compound & symmetry & system & functional & remark & result \\
\hline
(110)-oriented H2 Yb1 surface & Pnma & 7.4 Å slab & DFT (PBEsol) & - & surface energy 1.00 J/m2 \\
ordered Ga0.875Al0.125P0.75Sb0.25 & Pm & neutral Ga-on-Sb antisite (next to 2 Al and 2 Ga), simulation box of 32 atoms & DFT (PBEsol) & doubtful: the moment doesn't fit the electron count, so bands are partly filled on this k-mesh & net spin moment of the cell 0.663 μB; largest spin moment on one atom 0.092 μB \\
beta-MoSi2 & - & Nb-for-Mo substitution, 1 in every 9 substituted & DFT (PBE) & - & lattice constant a 4.645 Å; lattice constant c 6.585 Å; mean distance from the doped site to its 10 nearest neighbours 2.650 Å; change in volume per atom 0.905 % \\
ordered W0.5Mo0.5O3 & Pmc21 & atomically thin sheet, 2 layers thick & DFT (PBE) & doubtful & ionization energy 8.79 eV \\
WMoS2Se2 & P3m1 & neutral W vacancy (next to 6 Se), 36-atom cell, from the pure elements & optB88-vdW & doubtful: it includes the strain energy of another functional's geometry & defect formation energy 4.36 eV \\
(10-10)-oriented C14 MgZn2 surface & - & 13.4 Å slab & DFT (PBEsol) & - & work function 3.96 eV \\
L12 PdPt3 & - & - & DFT-LDA & - & volume 14.6 Å³/atom \\
C1 Hf5 N4 & I4/m & - & PET-OMAD-S (machine-learned potential) & - & shear modulus (Hill average) 165.6 GPa; Young's modulus (Hill average) 410.4 GPa; elastic constant C11 528.0 GPa; elastic constant C12 145.0 GPa; elastic constant C13 108.2 GPa; elastic constant C33 581.0 GPa \\
Ge3 Si2 Sn1 & P3m1 & Sb-for-Si substitution (site 2 of 4), 1 in every 12 substituted & DFT (PBE) & - & lattice constant a 4.119 Å; lattice constant c 20.40 Å; mean distance from the doped site to its 4 nearest neighbours 2.717 Å; change in volume per atom 1.974 % \\
ZnSe & - & (10-10) film, about 10 Å thick & PBE0@PBE & - & computed band gap 3.35 eV \\
SnSb2Te4 & - & sheet & rSCAN & - & ionization energy 5.04 eV \\
Li1 Pb4 Rh1 & I422 & - & PET-OMAD-S (machine-learned potential) & - & volume 22.5 Å³/atom \\